Computed values

corundum (Al2O3), hydrogen interstitial neighboring an oxygen self-interstitial (H_i–O_i), charge +1, C1 symmetry, local vibrational mode: the 4th highest of 4, mainly a stretch of O-O | r²SCAN | KE(defect O)/KE(mode): 0.49 | modal KE fraction (O neighbor, 1.45 Å from defect O): 0.47 | vibration angle of the defect's O atom with respect to the c-axis: 52 deg
α-quartz SiO2 (space group P3221), C on Si's site next to Sn on Si's site, charge 0, C1 symmetry, local vibrational mode: the 5th highest of 5, mostly of atoms other than the defect's C, in a phonon gap | r²SCAN (remark: the structure may be metastable in r2SCAN; may lie within the host's longitudinal optical band) | kinetic energy distribution (KED) fraction for the 3rd most contributing of 3 O atoms located 1.39 Å from the defect C: 0.04
diamond cubic Si (space group Fd-3m), substitutional germanium neighboring a nitrogen interstitial (Ge_Si–N_i), charge 0, Cs symmetry, local vibrational mode: the highest of 3 found about its light atoms | r²SCAN (remark: further local modes may be missing) | KE(defect N)/KE(mode): 0.77 | fraction of the mode's kinetic energy on a Si atom 1.73 Å from the defect's N atom: 0.13 | fraction of the mode's kinetic energy on a Si atom 1.76 Å from the defect's N atom: 0.06 | fraction of the mode's kinetic energy on a Si atom 1.77 Å from the defect's N atom: 0.04 | vibration angle of the defect's N atom from a ⟨111⟩ direction: 2 deg
monoclinic InGaZnO4 (space group P2/m), nitrogen-for-oxygen substitution neighboring a zinc-on-gallium antisite (NO–ZnGa), Ga and Zn ordered in rows, charge +3, C1 symmetry, local vibrational mode: the 3rd highest of 3, mostly of atoms other than the defect's N | r²SCAN (remark: may lie within the host's longitudinal optical band) | KE(O)/KE(mode) for O at 1.36 Å from defect N (higher ratio of 2 such atoms): 0.43 | mode kinetic energy fraction on O at 1.36 Å from the defect N atom (lower value of 2 such neighbors): 0.42 | KE(defect N)/KE(mode): 0.07